First-principles data

formula	space group	system	functional	result
lanthanum yttrium oxide LaYO3	P3m1, No. 156	(11-20) facet, thickness t = 5.7 Å	HSE06@PBE	calculated energy gap 3.84 eV
ordered W0.8Mo0.2	R-3m, No. 166	(0001) facet, thickness t = 9.1 Å	DFT (PBEsol)	WF 4.25 eV